Calculated properties

Formula, System, Theory, Remark, "log10 of the reactive sticking probability at 300 °C, assuming no blocking by the layer"
reaction MoCp2Cl2* → MoCp2Cl* + Cl* on Mo(110) precovered with 11.4 H per nm², cell cross-section 1.75 nm^2, harmonic transition-state theory on r2SCAN+rVV10//rev-vdW-DF2, "the same calculation in rev-vdW-DF2 missed its lab check on clean surfaces' barriers; any barrier to entering the layer is left out; may be too fast, as any rise to the separated fragments isn't counted", 0.0
elementary step CH3CH2OH* ⟶ CH3CHOH* + H* on an Ir(111) surface precovered with hexafluoroacetylacetonate at 1.9 nm⁻², "1.61 nm² cell, hfac: hexafluoroacetylacetonate", harmonic transition-state theory on optB88-vdW//rev-vdW-DF2, "the same calculation in rev-vdW-DF2 missed its lab check on clean surfaces' barriers; the barrier may be too high, as the path starts above the reactants' lowest state; any barrier to entering the layer is left out", -2.5
adsorbed Ru(acac)2(CO)2 → adsorbed Ru(acac)(CO)2 + adsorbed acac on Ru(0001) pre-covered by C2H5 at 4.4 nm⁻², "1.59 nm² cell, acac: acetylacetonate", harmonic transition-state theory on RPBE//rev-vdW-DF2, "the layer rearranges into a higher form than its reference, and a lower one may exist; the search may have missed a lower arrangement of the layer; a lower path may have been missed; any barrier to entering the layer is left out; may be too fast, as any rise to the separated fragments isn't counted", -49.7